Computed values

Mo(110), with half a layer of O in threefold hollows (2×1) versus methylated amorphous SiO2 (a model of SiOCH), with 2.8 Si-CH3 and 1.4 OH per nm², initial uptake of tricarbonyl(2,3-dimethylbutadiene)ruthenium with no inhibitor, 10 Pa precursor partial pressure / transition-state theory on r2SCAN+rVV10 (no better than guessing on published processes) (remark: this method missed its lab check on sticking probabilities; first steps on ideal surfaces, not a film's selectivity; one patch of a glass that a learned potential made; the limits are for a further step that takes 1 s or no time; the slab may have a lower form; this approach missed its lab check on selectivity; uptake on O-covered Mo may be too high; uptake on SiOCH may be too low) / lower limit of log10 of the uptake rate on O-covered Mo over that on SiOCH (250 °C) 12.0 / lower limit of log10 of the uptake rate on O-covered Mo over that on SiOCH (350 °C) 7.5 / upper limit of log10 of the uptake rate on O-covered Mo over that on SiOCH (250 °C) 13.6 / upper limit of log10 of the uptake rate on O-covered Mo over that on SiOCH (350 °C) 13.7